First-principles data

Formula, Symmetry, System, Functional, Remark, Result
free-standing monolayer 2H-MoSe2 with V replacing Mo beside a missing Se atom, -, -, hybrid DFT (HSE06), "such sites, shapes and spins missed their lab check", total magnetic moment (spin only) in charge state +1 2 Bohr magnetons; V–Se bond length to the nearest neighbor (q = +1) 2.41 angstrom; Bader charge of the V atom in charge state +1 1.27 e; total magnetic moment (spin only) in charge state 0 1 Bohr magnetons; V–Se bond length to the nearest neighbor (q = 0) 2.43 angstrom; Bader charge of the V atom in charge state 0 1.26 e
"amorphous multicomponent oxide with In, Ga and Zn cations in a mole ratio of 1:1:2", -, "O atom (neighbours Zn at 1.94 Å (which has 4 O), In at 2.13 Å (5 O), In at 2.27 Å (4 O), In at 2.38 Å (5 O); 3.78 Å from the defect) at an O vacancy (charge 0; the missing O was bonded to 2 In and 1 Ga; nearest metals In at 2.0 Å, In at 2.4 Å, Ga at 2.6 Å, Zn at 3.1 Å and In at 3.8 Å)", r²SCAN ΔSCF, not checked against measurements; a learned potential made the glass, O 1s XPS binding energy shift vs. the mean over O atoms in the defect-free film -0.10 eV
cubic Rh, "Fm-3m, No. 225", "carbon atoms inserted at random interstitial positions, c = 12.0/100 per lattice site", DFT (PBEsol), -, shortest C–C distance 2.76 angstrom; closest C···Rh contact 1.89 angstrom; shortest Rh–Rh distance 2.55 angstrom
gas-phase dissociative electron attachment e⁻ + Hhfac → CF3C(OH)CHCO⁻ (rearranged) + CF3, -, parent molecule: hexafluoroacetylacetone (enol), r²SCAN-D4//ωB97X-D3(BJ), not checked against measurements, thermodynamic threshold (T = 0 K) 0.01 eV
hydroxylated monoclinic HfO2(-111) with terminal and bridging OH densities of 2.3 and 2.3 nm⁻² respectively, -, "band of the C-H stretch of CH bonded to two C (5 modes per cell) at the reacting site after the step OH* + aniline → NHPh* + H2O, computational cell 1.3 nm² in area", DFT (PBEsol), not checked against measurements; the product may have lower forms, out-of-plane IR intensity per cell 7.1 km/mol
tetragonal (P42/nmc) ZrO2 with In on 3.12% of the cation sites and Ta on 3.12% of the cation sites, -, "stress-free, one quasi-random Zr30InTaO64 cell", r²SCAN+rVV10, -, CN_eff(O) 3.3; average first-shell bond length of O 2.146 angstrom
ferroelectric Pca2_1 Hf0.5Zr0.5O2(111) film sandwiched between Ru(0001) electrodes under short-circuit conditions, -, "6 cation planes thick, ordered alloy, hcp Ru strained to fit the film, abrupt single-domain model, polarization counted from cubic fluorite, with W in place of all the outermost cations and 1 O added for each outermost cation at its top interface, polarized toward the top interface, at the interface that the polarization points away from", r²SCAN+rVV10, not checked against measurements; the film became distorted at an interface, areal density of O(film)–Ru(electrode) contacts 11.0 per nm²; length of the shortest contact between oxygen in the film and ruthenium in the electrode 1.99 angstrom; ⟨d⟩ of O(film)–Ru(electrode) contacts 2.19 angstrom; areal density of Zr(film)–Ru(electrode) contacts 17.7 per nm²; length of the shortest contact between zirconium in the film and ruthenium in the electrode 2.92 angstrom; ⟨d⟩ of Zr(film)–Ru(electrode) contacts 3.42 angstrom
the gas-phase reaction vtms → SiH(CH3)3 + C2H2, -, "vtms: vinyltrimethylsilane, SiC5H12", CCSD(T)//PBE0-D3(BJ), the same calculation in ωB97M-V missed its lab check on main-group barriers, single-step activation enthalpy at 298 K 380.8 kJ/mol
anatase TiO2, I41/amd, "Al on Ti's site next to interstitial H, charge 0", DFT (r2SCAN), -, QTAIM charge of a single O atom 1.0 Å away from the defect centre -1.38 e; QTAIM charge of a single O atom 1.6 Å away from the defect centre -1.27 e; QTAIM charge of a single O atom 2.1 Å away from the defect centre -1.26 e; QTAIM charge of a single O atom 2.3 Å away from the defect centre -1.26 e; QTAIM charge of a single O atom 2.6 Å away from the defect centre -1.27 e; QTAIM charge of a single Ti atom 2.7 Å away from the defect centre 2.32 e
Mo(PhEt)2 adsorbed on Mo(321), -, PhEt: ethylbenzene, optB88-vdW//rev-vdW-DF2, the same calculation in rev-vdW-DF2 missed its lab check on binding energies, "ΔG of adsorption at 200 °C and a pressure of 10 Pa, harmonic adsorbate model -4.28 eV; ΔG of adsorption at 300 °C and a pressure of 10 Pa, harmonic adsorbate model -3.99 eV; ΔG of adsorption at 400 °C and a pressure of 10 Pa, harmonic adsorbate model -3.71 eV"
the gas-phase ion-pair formation e⁻ + MoMeF3 → MoMeF2⁺ + F⁻ + e⁻, -, -, CCSD(T)//ωB97X-D3(BJ), not checked against measurements, thermodynamic threshold (T = 0 K) 10.19 eV
cubic ZrP, "Fm-3m, No. 225", -, DFT (r2SCAN), not checked against measurements, "square of the Drude plasma energy, (ħω_p)² 44.7 eV²"
gaseous AlCp, -, 10 Pa in 100 Pa of N2, unimolecular rate theory on ωB97M-V//PBE0-D3(BJ), this method missed its lab check on main-group rates, log10 of the upper limit to the total single-step unimolecular decomposition rate in s⁻¹ at 100 °C -38.2; log10 of the upper limit to the total single-step unimolecular decomposition rate in s⁻¹ at 200 °C -26.3; log10 of the upper limit to the total single-step unimolecular decomposition rate in s⁻¹ at 300 °C -18.6; log10 of the upper limit to the total single-step unimolecular decomposition rate in s⁻¹ at 400 °C -13.2; temperature where the upper bound to the summed rate of one-step unimolecular decomposition pathways equals 0.01 s⁻¹ 780 °C
polar orthorhombic (Pca21) Hf0.5Zr0.5O2 with Al on 12.5% of the cation sites and compensating vacancies on 3.12% of the O sites, -, "stress-free, one quasi-random Hf14Zr14Al4O62 cell, single domain, axis 1 the long one and 3 along the polarization as counted from fluorite", DFT (PBEsol), not checked against measurements; a more distorted form of the stress-free polar phase is lower; linear only in small strains, elastic tensor component C44 69 GPa; elastic tensor component C55 28 GPa; elastic tensor component C66 63 GPa
c-Si, -, "interstitial Hf (Hf_i), charge 0, spin 1, about C3v symmetry, nucleus: Hf with 10 Si at 2.47 to 2.82 Å, part of the defect and with the most spin", PBEsol on HSE06 geometries, "hardly checked against measurements for such a metal; the ground state is unsure; sensitive to the k-mesh; rough, as it's sensitive to the k-mesh; the orbital term is left out, and may be large; the isotropic part lacks core polarization", A_iso(¹⁷⁷Hf) -1.95 MHz; ¹⁷⁷Hf anisotropic hyperfine parameter b (A∥ = a + 2b) -1.54 MHz
Ca-doped polar orthorhombic HfO2 (Pca2₁) with Ca on 3.12% of cation sites and charge-compensating vacancies on 1.56% of O sites, -, "(111) film, -1% epitaxial strain, one Hf31CaO63 SQS supercell", r²SCAN+rVV10, -, CN_eff(Ca) 5.9; average first-shell bond length of Ca 2.283 angstrom; CN_eff(Hf) 6.7; average first-shell bond length of Hf 2.122 angstrom; CN_eff(O) 3.4; average first-shell bond length of O 2.123 angstrom
hexagonal Co, "P6_3/mmc, No. 194", "Sc_Co at a basal <a>-type edge dislocation, b = 1/3⟨11-20⟩, line direction ⟨1-100⟩, slip plane (0001), one defect per 8.7 Å of dislocation line", RPBE, -, nearest-neighbor distance of Sc at the dislocation core 2.55 angstrom; q_Löwdin(Sc) at the dislocation core 0.07 e; Hirshfeld moment on the Sc atom at the dislocation core 0.37 Bohr magnetons; distance from the dislocation core center to the most stable site 2.2 angstrom; excess Voronoi volume of its most stable site in the clean dislocation core 5.4 %
H2S on β-Si3N4(0001) with 6.0 Si-H and 6.0 NH per nm², -, "undissociated, 0.67 molecules/nm²", RPBE-D3//r²SCAN+rVV10, not checked against measurements, "adsorption energy, negative when adsorption is favourable -0.29 eV"
"aqueous cleavage of the Si-O bond of SiH-O at a corner of the cage Si4O6, whose other corners bear H (a cluster model of hydrogen silsesquioxane) by F⁻", -, "explicit solvation by 3 further H2O, 1 mol dm⁻³ etchant, by an associative mechanism", r²SCAN-D4/SMD//B3LYP-D4, "this method missed its lab check; rough, as its top isn't a saddle", "free energy of activation ΔG_act (25 °C, max. rise from reactants or any prior minimum) 40.8 kJ/mol; log10 of the Eyring rate constant per bond (s⁻¹) at 25 °C and 1 M etchant 5.7"
(2×1)-reconstructed Si0.5Ge0.5(100) with each dimer atom capped by a single H, -, "Al atom (bonded to H and 3 Cl) of intact adsorbed AlCl3, at a coverage of 0.82/nm²", HSE06 ΔSCF on r²SCAN+rVV10 geometries, "its lab check passed, but had no case like this; one random arrangement of the alloy; its calibration, in a metal, may not carry over", binding energy Eb of the aluminum 2p3/2 level with respect to the vacuum level of the surface without adsorbates (calibrated to one measured line) 79.62 eV
amorphous InGaZnO4 (cooled at 270 K/ps), -, "O atom (neighbours Zn at 1.93 Å (which has 4 O), Zn at 1.97 Å (5 O), Zn at 2.03 Å (4 O), Zn at 2.03 Å (5 O)), defect-free, quenched sample 3, rearranged to a lower form, 1 eV broadening, energy scale calibrated to ZnO's measured peak", r²SCAN with half a core hole, such values missed their lab check; a learned potential made the glass, oxygen K-edge XAS onset (0.25 Mb cross-section threshold) 532.63 eV; centroid energy of the O K-edge absorption spectrum between 528 and 548 eV 538.82 eV; X-ray energy at which the O K-edge absorption has its only peak 535.7 eV
Si4O5N2/Si(001) stack, -, "Si atom (bonded to 1 O at 1.67 Å, 1 H at 1.73 Å, 1 N at 1.75 Å and 2 Si at 2.36 to 2.41 Å; bonded to the added H; 0.8 Å into the Si from the interface) at interstitial H (charge -1; 1.9 Å into the Si from the interface) in a stack", HSE06 ΔSCF, atoms' shifts narrowly missed their lab check; one small model of the interface; the frozen core made Si's shifts 12% too large in test molecules, ΔEB(Si 2p) referenced to the mean EB inside the Si without the defect 0.57 eV
"HF(ads) on bare cubic-phase TaN(100), distorted", -, "coverage 0.65 per nm², reacted: split into F (on Ta) and H (on Ta), 1 F-H bond opened", r²SCAN+rVV10, "this method missed its lab check; the thin slab distorts; the surface is metastable, as it has a lower form", reactive adsorption energy from the gas (negative if exothermic) -2.85 eV
the reaction Ir(acac)3* → Ir(CH3C(O)CC(CH3)O)(acac)2* + H* on Ir(111) precovered with 15.5 Si per nm², -, "1.61 nm² cell, acac: acetylacetonate", rev-vdW-DF2, this method missed its lab check on clean surfaces' barriers; an adsorbed state may be short-lived, reverse reaction barrier with respect to separately adsorbed products 2.29 eV